(100)-oriented pyrite-type magnesium ditelluride surface by r2SCAN+rVV10 => ionization potential 5.3 eV
BNGS (Ba₃Ga₃NbSi₂O₁₄) (P321, no. 150) by r²SCAN => bulk modulus 99 GPa
VMn₂B₄ (Immm, no. 71) by r²SCAN => bulk modulus 257 GPa
In₅S₅Cl (P2₁/m, no. 11) by HSE06 with spin-orbit coupling where it matters, averaged at 300 K, over all directions => mean hole mass in HSE06 1.21 mₑ
beta-cadmium indium selenide (I-4, no. 82) by r2SCAN+rVV10 => magnetic moment 0.0 μB/atom
AgReF₆ (R-3, no. 148) by HSE06 => calculated least direct gap 1.77 eV
gadolinium molybdate (Gd₂Mo₃O₁₂) (C2/c, no. 15) by r2SCAN+U+rVV10 (remark: the magnetic order is undecided) => magnetic moment 0.8 μB/atom
(131)-oriented Y₆PtS₅ surface (C2/m, no. 12) by r²SCAN => work function 2.7 eV
Zn₄(P₂S₆)₃ (C2/m, no. 12) by perturbation theory (r2SCAN) => electronic permittivity, as AMSET was given it 4.9
pseudobrookite-type iron dititanate by Boltzmann equation in r2SCAN+U => share of the lattice thermal conductivity that is tunnelling between modes at 300 K by the Boltzmann equation in r2SCAN+U 8.00 %, mean width of the phonons, as a share of their frequency, in r2SCAN+U at 300 K 3.1 %
Er₅Al (C2/m, no. 12) by r2SCAN+rVV10 => density 8.57 g/cm³, states at Fermi level 0.96 per eV per atom
spinel Y2CdS4 (Fd-3m) by r²SCAN => density 3.91 g/cm³, energy above competing phases -2 meV/atom, cohesive energy 4.97 eV/atom [lab value: density = 3.94 g/cm³ (spinel, calculated from X-ray cell)]